With Boltzmann equation in the hybrid HSE06, we obtain for tavorite lithium manganese hydroxyphosphate (temperature: 300) a mean relative phonon linewidth at 300 K (BTE, HSE06) of 2.81 % and a κC/(κP + κC) at 300 K (phonon BTE, HSE06) of 9.63 %. Calculations on Ca2ZnAsN (Fmmm, orthorhombic) (temperature: 300, grain: 50) with Boltzmann equation in the hybrid HSE06 yield a mean relative phonon linewidth at 300 K (BTE, HSE06) of 2.98 % and a κC/(κP + κC) at 300 K (phonon BTE, HSE06) of 11.47 %. Calculations on CuNiMnO4 (P4322) (temperature: 300, grain: 20) with Boltzmann equation in the hybrid HSE06 yield a mean relative phonon linewidth at 300 K (BTE, HSE06) of 2.20 % and a κC/(κP + κC) at 300 K (phonon BTE, HSE06) of 18.57 %. With Boltzmann equation in the hybrid HSE06, we obtain for pyrochlore Lu2V2O7 a mean relative phonon linewidth at 300 K (BTE, HSE06) of 17.73 %. Calculations on Sr2Ag2NiO2Se2 (I4/mmm, tetragonal) (temperature: 300) with Boltzmann equation in the hybrid HSE06 yield a mean relative phonon linewidth at 300 K (BTE, HSE06) of 6.54 % and a κC/(κP + κC) at 300 K (phonon BTE, HSE06) of 17.90 %. With Boltzmann equation in the hybrid HSE06, we obtain for Ni3SeO6 (R3, rhombohedral) (temperature: 300, grain: 20) a mean relative phonon linewidth at 300 K (BTE, HSE06) of 1.28 % and a κC/(κP + κC) at 300 K (phonon BTE, HSE06) of 1.85 %. Calculations on CaCu3O4 (Pm-3n, cubic) (temperature: 300) with Boltzmann equation in the hybrid HSE06 yield a mean relative phonon linewidth at 300 K (BTE, HSE06) of 1.30 %. Calculations on Y2CTe (P63/mmc) (temperature: 300) with Boltzmann equation in the hybrid HSE06 yield a mean relative phonon linewidth at 300 K (BTE, HSE06) of 2.44 % and a κC/(κP + κC) at 300 K (phonon BTE, HSE06) of 3.50 %. Calculations on ZrMoO5 (C2/c, monoclinic) (temperature: 300) with Boltzmann equation in the hybrid HSE06 yield a mean relative phonon linewidth at 300 K (BTE, HSE06) of 10.42 %. Calculations on La2PbO (R-3m, rhombohedral) (temperature: 300) with Boltzmann equation in the hybrid HSE06 yield a mean relative phonon linewidth at 300 K (BTE, HSE06) of 4.00 % and a κC/(κP + κC) at 300 K (phonon BTE, HSE06) of 3.00 %. With Boltzmann equation in the hybrid HSE06, we obtain for HfSbTe (C2/m) (temperature: 300) a mean relative phonon linewidth at 300 K (BTE, HSE06) of 0.40 % and a κC/(κP + κC) at 300 K (phonon BTE, HSE06) of 0.67 %. Calculations on NaLaTiO4 (P4/nmm, tetragonal) with Boltzmann equation in the hybrid HSE06 yield a mean relative phonon linewidth at 300 K (BTE, HSE06) of 11.07 %. With Boltzmann equation in the hybrid HSE06, we obtain for Rb2GeS3 (C2/m) (temperature: 300) a mean relative phonon linewidth at 300 K (BTE, HSE06) of 8.40 %. With Boltzmann equation in the hybrid HSE06+D3, we obtain for InSbTe3 (R3m, rhombohedral) (temperature: 300) a mean relative phonon linewidth at 300 K (BTE, HSE06) of 4.09 % and a κC/(κP + κC) at 300 K (phonon BTE, HSE06) of 13.40 %. Calculations on pseudobrookite cobalt dititanate (temperature: 300) with Boltzmann equation in the hybrid HSE06 yield a mean relative phonon linewidth at 300 K (BTE, HSE06) of 3.33 % and a κC/(κP + κC) at 300 K (phonon BTE, HSE06) of 8.66 %. Calculations on double perovskite Ba2NiMoO6 (temperature: 300) with Boltzmann equation in the hybrid HSE06 yield a mean relative phonon linewidth at 300 K (BTE, HSE06) of 1.63 % and a κC/(κP + κC) at 300 K (phonon BTE, HSE06) of 5.06 %.